Calculated properties

AlPd (P213), C_i center | LAK + defect scattering theory (remark: not checked against measurements) | residual resistivity increase per at.% of defects, dilute limit: 33.1 μΩ cm per at.%
a-Al2O3 (7.2 OH/nm²), reaction [C4H10O3P]* + Mo(cht)(CO)3 → [C4H10O3P]Mo(cht)(CO)2* + CO (Mo(cht)(CO)3 = tricarbonyl(cycloheptatriene)molybdenum) at a full inhibitor layer of butylphosphonic acid (bound by BuPO3H2 + OH* → PC4H10O3* + H2O; 5.4 per nm²), supercell area of 1.11 nm² | HSE06-D3(BJ)//r2SCAN+rVV10 (remark: not checked against measurements; a higher saddle may lie on the way; from a constrained structure, not a true saddle; one patch of a glass that a learned potential made; the reference layer relaxed to a lower form; the slab has a lower form) | transition-state energy relative to the separated reactants: 2.26 eV | barrier height measured from the adsorbed state: 2.98 eV
diamond cubic Si (Fd-3m), (N_Si–B_Si) defect complex, charge -1, spin 1/2, about C3v symmetry, nucleus: Si with 4 Si at 2.36 to 2.38 Å, 3.78 Å from the atom with the most spin, mean of 6 alike | r2SCAN on HSE06 geometries (remark: sensitive to the k-mesh) | net unpaired spin inside the atomic Voronoi polyhedron: 0.012 electrons
coherent epitaxial Rh film on Cu(110) | r2SCAN+rVV10 | lattice mismatch strain with respect to the film's own fcc (110) (positive for a film in tension): -6.0 %
AlN(0001), with OH on three in four of the top Al atoms and H2O on the rest, Cl atom (bonded to Hf; accepting 3 H bonds from O; one of 4 alike) of intact adsorbed HfCl4, coverage 1.00 per nm² | r2SCAN ΔSCF on r2SCAN+rVV10 geometries (remark: not checked against measurements; the slab has an unscreened polarization field; the surface is metastable, as it has a lower form; at best metastable, as a reacted form is lower; a bond of the surface opens) | chemical shift ΔE_b of the chlorine 2p3/2 binding energy relative to chlorine bonded to hafnium in HfCl4 vapour: -3.62 eV | Cl 2p3/2 binding-energy shift excluding final-state relaxation, relative to Cl bound to Hf in gaseous HfCl4: -2.47 eV | final-state component ΔE_final of the Cl 2p3/2 shift from Cl bonded to Hf in HfCl4 gas: -1.15 eV
gaseous Mo(CO)5(PH3), name: pentacarbonyl(phosphine)molybdenum | ωB97X-D3(BJ) | minimum Mo–C distance between central atom and ligand: 2.019 Å | maximum Mo–C distance (central atom to ligand): 2.049 Å | distance between the molybdenum and phosphorus atoms: 2.452 Å | smallest C–Mo–C valence angle: 90 ° | largest C–Mo–C bond angle: 179 ° | smallest ∠(C–Mo–P): 89 °
monoclinic Ga2O3, As_Ga center, octahedral Ga site, +2 charge state | HSE06 | arsenic–oxygen separation for the 5th to 6th closest neighbouring oxygen atoms: 1.90 Å | radial spring constant between arsenic and the 5th to 6th closest oxygen atoms: 3.9 eV/Å²
a-In–Ga–Zn–O with cation ratio In:Ga:Zn = 3:1:2, O atom (bonded to 2 In and 1 Ga at 1.85 to 2.07 Å), undefected host, quenched structure no. 5 | HSE06 on r2SCAN geometries (remark: such values missed their lab check; a learned potential made the glass) | ¹⁷O quadrupole coupling C_Q (eQV_zz/h): 4.96 MHz
CF3C(O)CCOH adsorbed on the Ir (211) facet | RPBE//rev-vdW-DF2 (remark: the same calculation in rev-vdW-DF2 missed its lab check on binding energies) | harmonic Gibbs free energy of adsorption at 10 Pa and 200 °C: -1.11 eV | harmonic Gibbs free energy of adsorption at 10 Pa and 300 °C: -0.78 eV | harmonic Gibbs free energy of adsorption at 10 Pa and 400 °C: -0.46 eV
elementary step cyclo[C(CHCH)CHCHCHCHCH]* → cyclo[C(CHC)CHCHCHCHCH]* + H* on the Ru(10-11) surface | harmonic transition-state theory on r2SCAN+rVV10//rev-vdW-DF2 (remark: the same calculation in rev-vdW-DF2 missed its lab check on barriers) | log10(k_f/s⁻¹) at 200 °C: 10.3 | log10(k_f/s⁻¹) at 300 °C: 10.8 | log10(k_f/s⁻¹) at 400 °C: 11.2 | base-10 logarithm of the per-site reverse rate constant in s⁻¹ at 300 °C and unit coverages: 5.5
Al(N(CH3)2)Cl2 adsorbed on Al/Ni-terminated NiAl(110) | RPBE//rev-vdW-DF2 (remark: the same calculation in rev-vdW-DF2 missed its lab check) | adsorption energy E_ads (negative = bound): -0.91 eV | formation energy referenced to solid Al and gas-phase CH4, NH3, HCl and H2: -0.89 eV
Si0.5Ge0.5(100)-(2×1):Cl (1 Cl per dimer atom), Si2H6 adsorbed, supercell area of 1.22 nm² | r2SCAN+rVV10 (remark: a lower, reacted state exists; one random arrangement of the alloy) | shortest distance from the molecule's Si to the surface's Cl: 3.65 Å
zinc-blende AlAs (F-43m), F_As center, neutral charge state, relaxed off-site F, interstitial-vacancy-like configuration | PBEsol | F–Al distance for the 2 nearest Al atoms among the neighbors of F and of its initial site: 1.88 Å | F–Al bond-stretching force constant k (2 closest Al among the neighbours of F and of its original site): 3.4 eV/Å² | F–Al distance (3rd to 4th nearest Al among the neighbors of F and of its initial site): 3.16 Å | F–Al bond-stretching force constant (3rd to 4th closest Al atoms among the neighbours of F and of its original site): 0.2 eV/Å²
bare Mo(110) surface versus the β-Si3N4(0001) surface with 6.0 OH per nm² and 6.0 NH per nm², initial uptake of MoO2Cl2 after the inhibitor bis(dimethylamino)dimethylsilane (100 Pa; a full layer wherever it stays), precursor gas at 10 Pa | transition-state theory on optB88-vdW//r2SCAN+rVV10 (no better than guessing on published processes) (remark: r2SCAN+rVV10 missed its lab check on sticking probabilities; first steps on ideal surfaces, not a film's selectivity; the slab has a lower form; this approach missed its lab check on selectivity; uptake on Mo(110) is rough; uptake on hydroxylated Si3N4 may be too high) | decimal log of the ratio of uptake rates on Mo(110) and on OH-terminated Si3N4 at 250 °C: 15.5 | decimal log of the ratio of uptake rates on Mo(110) and on OH-terminated Si3N4 at 400 °C: 13.3 | decimal log of the ratio of uptake rates on Mo(110) and on OH-terminated Si3N4 at 550 °C: 11.8
La-Ta co-doped m-Hf0.5Zr0.5O2 (P21/c), 6.25 cat% La and 6.25 cat% Ta, cell and ions relaxed to zero stress, single Hf14Zr14La2Ta2O64 SQS cell | r2SCAN+rVV10 (remark: not checked against measurements) | shortest pseudocubic lattice parameter: 5.143 Å | intermediate pseudocubic lattice constant: 5.238 Å | long-axis lattice parameter of the pseudocubic cell: 5.293 Å
amorphous hydrogenated silicon with 10 at.% hydrogen content (simulated as H12Si108), one NH3 molecule, bottleneck of one supercell, 17-atom Si ring, centered 0.81 Å from the nearest atom of the pristine host, shortest guest–host distance 1.64 Å for H···H | PBE0-D3(BJ) on r2SCAN+rVV10 geometries (remark: not checked against measurements; a learned potential made the glass; for the intact gas, which may also react with the glass) | percolation barrier for permeation through the glass, measured from the free gas: 0.93 eV | activation energy for diffusion, from the most stable site to the top of the easiest path through the glass: 2.39 eV
bare (111) face of platinum, tricarbonyl(trimethylenemethane)ruthenium adsorbed, supercell area of 1.07 nm² | r2SCAN+rVV10 (remark: its electronic state is in doubt; the adsorbed molecule has a nearly broken bond) | shortest distance from the molecule's C to the surface's Pt: 2.03 Å | shortest distance from the molecule's Ru to the surface's Pt: 2.57 Å | percentage elongation of the most stretched Ru-C bond of the adsorbate: 75 % | net charge of the adsorbed molecule by Bader charge analysis: 0.16 e
silicon on the Co sublattice at the Σ11 (113)[1-10] symmetric tilt grain boundary in fluorite CoSi2, solute coverage of 1.07 nm⁻² | LAK + Landauer transport (remark: the same calculation in r2SCAN missed its lab check on pure metals' clean boundaries; the solute hardly binds there; the solute's site lies off the boundary plane; may not be converged) | solute-induced increase in specific grain boundary resistance: 0.020 fΩ m² | ASR (area-specific resistance): 2.08 fΩ m² | mean electron reflectivity: 62.3 % | Landauer conductance per unit area: 0.2993 ×10¹⁵ S/m²
reaction of HfI4 with HCl to form HfClI3 and HI in the gas phase | r2SCAN-D4//ωB97X-D3(BJ) (remark: the same calculation in ωB97M-V missed its lab check on activation energies) | singlet TS enthalpy relative to isolated reactants (T = 298 K): 10.6 kJ/mol
a-InGaZnO4 (cooling rate 3 K/ps), O atom (bonded to 2 In, 1 Ga and 1 Zn; 2.51 Å from the defect) at an O vacancy holding two H (charge 0; as two H on metals; the missing O was bonded to 2 In, 1 Ga and 1 Zn; nearest metals Ga at 1.7 Å, Zn at 2.0 Å, In at 2.2 Å, In at 2.6 Å and Zn at 3.3 Å) | r2SCAN (remark: such values missed their lab check; a learned potential made the glass) | ¹⁷O quadrupole coupling C_Q (eQV_zz/h): 2.27 MHz | η_Q: 0.35
isolated neutral Sr–La diatomic system, lowest state found, φ defined by V(r) = (Z_1Z_2e²/4πε_0r)φ(r) | scalar-relativistic r2SCAN (remark: not checked against measurements) | V(r)/[Z₁Z₂e²/(4πε₀r)] at a separation of 0.35 Å: 0.0927 | V(r)/[Z₁Z₂e²/(4πε₀r)] at a separation of 0.4 Å: 0.0724 | V(r)/[Z₁Z₂e²/(4πε₀r)] at a separation of 0.45 Å: 0.0583 | V(r)/[Z₁Z₂e²/(4πε₀r)] at a separation of 0.5 Å: 0.0480 | V(r)/[Z₁Z₂e²/(4πε₀r)] at a separation of 0.6 Å: 0.0332 | V(r)/[Z₁Z₂e²/(4πε₀r)] at a separation of 0.7 Å: 0.0227
reaction H2* + Cl* → HCl* + H* on Rh(111) precovered with 6.0 I per nm², A = 1.01 nm² | optB88-vdW//rev-vdW-DF2 (remark: the same calculation in rev-vdW-DF2 missed its lab check on clean surfaces' barriers; DFT didn't follow the whole path) | activation energy E_a (reference: reactants adsorbed separately): 0.97 eV | transition-state energy relative to the separately adsorbed products: 0.67 eV
tetragonal rutile SnO2, Ga_Sn center, q = -1, without phonon-carrier scattering, orientational average | HSE06 (partly with r2SCAN force constants) + T-matrix and Boltzmann transport (remark: the same calculation in r2SCAN missed its lab check on dopants that give free carriers; the defect's scattering is probably a little low) | defect concentration n_d that lowers κ_L by 10% at 300 K: 1.3e+20 cm^-3
freestanding (111)-oriented film of cubic HfO2 (P-43m, 5 cation layers thick), at -6% biaxial strain, bare, held to its symmetry | LDA on r2SCAN+rVV10 geometries (remark: not checked against measurements; keeps its phase only while its symmetry is held) | vacuum level difference between the polar faces (positive minus negative): -0.30 eV